α-Al2O3, Ge_Al-Zn_Al, charge -1, spin 1/2, about C3 symmetry, nucleus: Al with 6 O at 1.83 to 1.99 Å, 2.82 Å from the atom with the most spin, mean of 3 alike
functional: DD-PBE0 on HSE06 geometries
remark: this charge is never the stable one
aluminum-27 nuclear quadrupole coupling eQV_zz/h: 3.16 MHz
spin density integrated over the atom's Voronoi cell: -0.001 electrons

wurtzite AlN, point defect Mn_Al, charge 0, spin 2, about C3v symmetry, nucleus: Al with 4 N at 1.89 to 1.92 Å, 4.93 Å from the atom with the most spin
functional: r2SCAN on HSE06 geometries
aluminum-27 nuclear quadrupole coupling eQV_zz/h: 2.76 MHz
spin density integrated over the atom's Voronoi cell: 0.000 electrons